Simulation summary

compound, symmetry, system, method, remark, result
Ag-Cu compound AgCu2, P3_112, "(0001) facet, t_film = 13.0 Å", DFT (PBEsol), -, density of states within about 0.2 eV of the Fermi energy 0.327 states/eV per atom
Ge2Mn3SiZr3(10-10), P-62m, t_film = 5.7 Å, DFT (PBEsol), doubtful, density of states within about 0.2 eV of the Fermi energy 0.840 states/eV per atom
La-Rh-Ag-In compound La3RhAg2In3, P-62m, "(10-10) facet, t_film = 6.5 Å", hybrid DFT (HSE06), doubtful, density of states within about 0.2 eV of the Fermi energy 0.658 states/eV per atom
W-Co-Ni compound WCo2Ni, I-4m2, -, PBEsol+SOC, -, density of states within about 0.2 eV of the Fermi energy 1.151 states/eV per atom; maximum local spin moment 0.660 μB; maximum absolute site-resolved orbital moment m_orb 0.052 μB
Y3CoAl3Sn2, P-62m, -, DFT (PBEsol), -, density of states within about 0.2 eV of the Fermi energy 0.335 states/eV per atom; Hill-averaged shear modulus GH 60.70 GPa; Young's modulus (Voigt–Reuss–Hill average) 147.2 GPa; C11 143.1 GPa; C12 47.41 GPa; C13 57.10 GPa
La2Au4Ag3, Fmmm, "(001) surface, 14.5 Å film", r2SCAN+SOC, doubtful, density of states within about 0.2 eV of the Fermi energy 0.493 states/eV per atom
Sr-Mg-Ag compound SrMgAg, -, "(100)-oriented film, approximately 9 Å thick, indexed in the ordered unit cell, with Cd on the outermost Ag sites", DFT (r2SCAN), -, density of states within about 0.2 eV of the Fermi energy 0.742 states/eV per atom
barium tin nitride Ba3SnN, P6_3/mmc, "(11-20) facet, t_film = 15.1 Å", r2SCAN+SOC, -, density of states within about 0.2 eV of the Fermi energy 0.819 states/eV per atom
Ca-Pt-Sn compound CaPtSn, P-62m, "(10-10) facet, t_film = 6.4 Å", AM05, -, density of states within about 0.2 eV of the Fermi energy 0.429 states/eV per atom
Mg-Y-Al compound MgYAl4, -, "(100)-oriented film, approximately 9 Å in thickness, {11-20}-oriented with respect to the parent hexagonal axes", HSEsol, -, density of states within about 0.2 eV of the Fermi energy 0.383 states/eV per atom
zirconium niobium vanadium nitride ZrNb2VN4, Imm2, "(100) facet, t_film = 4.5 Å", r2SCAN+SOC, -, density of states within about 0.2 eV of the Fermi energy 0.736 states/eV per atom
lanthanum nickel germanide LaNiGe, P4/nmm, "(100) facet, t_film = 10.5 Å", BLYP, -, density of states within about 0.2 eV of the Fermi energy 0.878 states/eV per atom
Rh-In compound Rh3In, Pmmn, -, DFT (r2SCAN), -, density of states within about 0.2 eV of the Fermi energy 0.984 states/eV per atom
iron aluminum boride Fe3Al2B2, Cmmm, "(110) facet, t_film = 8.5 Å", optB88-vdW, -, density of states within about 0.2 eV of the Fermi energy 0.669 states/eV per atom; spin polarisation near the Fermi level -14.87 %; maximum local spin moment 2.078 μB
Zr-Mo-Au compound Zr2MoAu, P4/mmm, "(110) facet, t_film = 7.2 Å", DFT (r2SCAN), -, density of states within about 0.2 eV of the Fermi energy 0.963 states/eV per atom
Au-Ag-Ga compound Au5Ag6Ga, -, "(001)-oriented film, thickness ≈ 12 Å, indexed as {110} in the underlying tetragonal cell, Cd substituted for the outermost Ag", BEEF-vdW, -, density of states within about 0.2 eV of the Fermi energy 0.299 states/eV per atom